Simulation summary

Q: What does CHGNet 0.3.0 (machine-learned potential) give for MoWN₄ (#187) (+2% equibiaxial strain in (112̄0))?
A: The energy difference ΔE with respect to the unstrained lattice is 7.665 meV/atom and the mean biaxial stress (tension positive) is 6.178 GPa.

Task: estimate the LDA result for Ga4SbAs3 (Cm) (+1.5% uniaxial strain along [001]).
Answer: energy difference ΔE with respect to the unstrained lattice 1.778 meV/atom and σ_uniaxial (tensile > 0) 1.588 GPa

Task: estimate the MACE-MPA-0 (machine-learned potential) result for wolframite indium orthoniobate (-0.8% uniaxial strain parallel to [100]).
Answer: energy difference ΔE with respect to the unstrained lattice 0.329 meV/atom and σ_uniaxial (tensile > 0) -1.039 GPa

Q: What does BLYP give for double perovskite Cs₂NaYBr₆ (biaxially strained by +1.6% in the (001) plane, cell otherwise fixed)?
A: The energy difference ΔE with respect to the unstrained lattice is 2.432 meV/atom and the mean biaxial stress (tension positive) is 0.590 GPa.

Q: What does LDA give for CaCd₂P₂ (#164) (-1% equibiaxial strain in (0001))?
A: The energy difference ΔE with respect to the unstrained lattice is 2.196 meV/atom and the mean biaxial stress (tension positive) is -1.671 GPa.

Q: What does SevenNet-l3i5 (machine-learned potential) give for WNi₇ (#225) (+0.8% uniaxial strain parallel to [111])?
A: The energy difference ΔE with respect to the unstrained lattice is 0.729 meV/atom and the σ_uniaxial (tensile > 0) is 2.593 GPa.

Q: What does r²SCAN give for BaZrPbO₅ (#15) (+1% equibiaxial strain in (100))?
A: The energy difference ΔE with respect to the unstrained lattice is 1.785 meV/atom and the mean biaxial stress (tension positive) is 1.977 GPa.

Task: estimate the MACE-MPA-0 (machine-learned potential) result for ZrNiGe (#62) (-1% uniaxial strain parallel to [010]).
Answer: energy difference ΔE with respect to the unstrained lattice 0.648 meV/atom and σ_uniaxial (tensile > 0) -1.317 GPa

Task: estimate the SevenNet-0 (machine-learned potential) result for karelianite (divanadium trioxide) (under uniaxial strain of +3% in the [112̄0] direction, other dimensions fixed).
Answer: energy difference ΔE with respect to the unstrained lattice 5.943 meV/atom and σ_uniaxial (tensile > 0) 5.816 GPa

Q: What does r²SCAN give for barium hexafluoroiridate(IV) (#166) (under uniaxial strain of +3% in the [112̄0] direction, other dimensions fixed) (remark: doubtful)?
A: The energy difference ΔE with respect to the unstrained lattice is 2.416 meV/atom.

Q: What does EAM (force field) give for CoCu₃Al₆ (#156) (-0.5% uniaxial strain parallel to [11̄00])?
A: The energy difference ΔE with respect to the unstrained lattice is 0.025 meV/atom and the σ_uniaxial (tensile > 0) is -0.121 GPa.

Task: estimate the MACE-MPA-0+D3(BJ) (machine-learned potential) result for trigonal elemental selenium (#152) (+1.5% uniaxial strain parallel to [112̄0]).
Answer: energy difference ΔE with respect to the unstrained lattice 0.255 meV/atom and σ_uniaxial (tensile > 0) 0.185 GPa